First-principles data

Calculations on the etch step (*O)3Si(CF3) + HCl(g) → (*O)3SiCl + CHF3(g) (HCl replacing CF3) on SiO$_2$(101) surface in the α-cristobalite phase with a silanol number of 4.9 OH/nm² (single silanols) (lateral cell size: 1.63 nm²) with transition-state theory on rev-vdW-DF2//r²SCAN+rVV10 (remark: r2SCAN+rVV10 missed its lab check on barriers) yield a log10(r/s⁻¹) for barrier crossing per vacant site from the gas at 1 Torr and 25 °C of -35.3, a log10(r/s⁻¹) for barrier crossing per vacant site from the gas at 1 Torr and 250 °C of -18.8, a log10(r/s⁻¹) for barrier crossing per vacant site from the gas at 1 Torr and 600 °C of -10.0, a log10(k/s⁻¹) for barrier crossing from the adsorbed state at 25 °C of -29.3 and a log10(k/s⁻¹) for barrier crossing from the adsorbed state at 250 °C of -11.4.